DFT results

rock-salt yttrium monoselenide (Fm-3m, no. 225) was studied in DFT (PBEsol), where its E_f equals -1.87 eV per atom.

Ni2AuSn4 (R-3m, no. 166) (biaxially strained by +3.6% in the (11-20) plane, cell otherwise fixed) was studied in DFT-LDA, where its density of electronic states g(E) within roughly 0.2 eV on either side of the Fermi level equals 0.424 states/eV per atom.

Within DFT (PBEsol), CoCu (R-3m) is found to have a density of electronic states g(E) within roughly 0.2 eV on either side of the Fermi level of 0.988 states/eV per atom, a mean carrier speed at the Fermi energy of 3.400 10⁵ m/s, a spin polarisation of the electronic states near the Fermi level of -65.23 %, a largest single-site spin moment (m_max) of 1.541 μ_B and a total-energy difference E − E_Amm2 of 26.89 meV per atom.

In3Al2P5 (R3m) (-1% biaxial strain in the (11-20) plane) was studied in DFT (r2SCAN), where its reciprocal of the direction-averaged inverse hole effective mass equals 0.293 m_0, its elastic strain energy equals 2.324 meV per atom and its mean in-plane stress σ_∥ (positive = tensile) equals -1.569 GPa.

demicheleite-(Br) (bismuth sulfobromide) (Pnma, no. 62) was studied in r²SCAN+D3(BJ), where its distance from bismuth to the furthest atom in its first coordination sphere equals 3.031 Å.

Within PET-OMat-S (machine-learned potential), CuAg3Al3 (R3m, no. 160) is found to have a lowest optical phonon frequency at Γ (imaginary shown as negative) of 38.88 cm-1.

cubic potassium cadmium fluoride was studied in evGW0@r²SCAN, where its calculated direct band gap equals 8.755 eV and its median optical excitation energy equals 18.14 eV.

Within MS0, Cu2Au2Sn (P3m1) (remark: doubtful) is found to have a density of electronic states g(E) within roughly 0.2 eV on either side of the Fermi level of 0.353 states/eV per atom.